Calculations on ErTaO4 (I-4m2) with SevenNet-l3i5 (machine-learned potential) yield an elastic tensor component C11 of 329.9 GPa, an elastic tensor component C12 of 91.66 GPa, an elastic tensor component C13 of 125.2 GPa, an elastic tensor component C33 of 206.1 GPa and an elastic tensor component C44 of -5.42 GPa.

Calculations on KInS2 (I-42d) with PET-OMAD-S (machine-learned potential) (remark: doubtful: the cell is unstable against strain in DFT) yield an elastic tensor component C11 of 61.64 GPa, an elastic tensor component C12 of 25.18 GPa, an elastic tensor component C13 of 19.45 GPa, an elastic tensor component C33 of 19.33 GPa and an elastic tensor component C44 of 9.11 GPa.

Calculations on cubic InLa3 (Fm-3m) with PET-MAD-S 1.6 (machine-learned potential) (remark: doubtful: the cell is unstable against strain in DFT) yield an elastic tensor component C11 of 37.90 GPa, an elastic tensor component C12 of 41.69 GPa and an elastic tensor component C44 of 11.64 GPa.

With PBE+D3(BJ), we obtain for tetragonal PbSn2MgO4 (I4mm) an elastic tensor component C11 of 158.9 GPa, an elastic tensor component C12 of -1.90 GPa, an elastic tensor component C13 of 12.55 GPa, an elastic tensor component C33 of 28.30 GPa, an elastic tensor component C44 of 2.65 GPa and a frequency of the highest optical mode at Γ in the computed cell of 554.2 cm⁻¹.

With DFT (PBEsol), we obtain for trigonal NbTiC (P3m1) (remark: doubtful: the cell is unstable against strain in DFT) an elastic tensor component C11 of 400.2 GPa, an elastic tensor component C12 of 98.78 GPa, an elastic tensor component C13 of 85.22 GPa, an elastic tensor component C33 of 342.9 GPa and an elastic tensor component C44 of -38.78 GPa.

Calculations on PbSnSTe (R3m) with SevenNet-l3i5 (machine-learned potential) yield an elastic tensor component C11 of 48.83 GPa, an elastic tensor component C12 of 40.65 GPa, an elastic tensor component C13 of 29.77 GPa, an elastic tensor component C33 of 53.88 GPa and an elastic tensor component C44 of -2.07 GPa.

With PET-OMAD-S (machine-learned potential), we obtain for trigonal Ge2SbAuTe5 (P3m1) an elastic tensor component C11 of 63.07 GPa, an elastic tensor component C12 of 64.92 GPa, an elastic tensor component C13 of 48.72 GPa, an elastic tensor component C33 of 77.75 GPa and an elastic tensor component C44 of -21.34 GPa.

Calculations on tetragonal Al4CuRu (I422) with DFT (PBEsol) (remark: doubtful: the cell is unstable against strain in DFT) yield an elastic tensor component C11 of 138.3 GPa, an elastic tensor component C12 of 155.4 GPa, an elastic tensor component C13 of 63.38 GPa, an elastic tensor component C33 of 177.3 GPa and an elastic tensor component C44 of 41.38 GPa.

With DFT (PBEsol), we obtain for hexagonal Mg2RbCsBr3I3 (P-6m2) an elastic tensor component C11 of 22.25 GPa, an elastic tensor component C12 of 10.14 GPa, an elastic tensor component C13 of 4.27 GPa, an elastic tensor component C33 of 33.29 GPa, an elastic tensor component C44 of -1.85 GPa and a frequency of the highest optical mode at Γ in the computed cell of 304.4 cm⁻¹.

Calculations on tetragonal Zr4CAs4 (I4/mmm) with PET-OMat-S (machine-learned potential) yield an elastic tensor component C11 of 128.1 GPa, an elastic tensor component C12 of 73.93 GPa, an elastic tensor component C13 of 55.48 GPa, an elastic tensor component C33 of 104.7 GPa and an elastic tensor component C44 of -0.58 GPa.

With DFT (PBE), we obtain for trigonal LuLaO3 (P3m1) (remark: doubtful: the cell is unstable against strain in DFT) an elastic tensor component C11 of 205.4 GPa, an elastic tensor component C12 of 141.2 GPa, an elastic tensor component C13 of 77.29 GPa, an elastic tensor component C33 of 141.7 GPa and an elastic tensor component C44 of 62.29 GPa.

With PET-OMat-S (machine-learned potential), we obtain for rhombohedral Ni2Fe3 (R-3m) an elastic tensor component C11 of 276.7 GPa, an elastic tensor component C12 of 133.4 GPa, an elastic tensor component C13 of 82.60 GPa, an elastic tensor component C33 of 333.9 GPa and an elastic tensor component C44 of 37.43 GPa.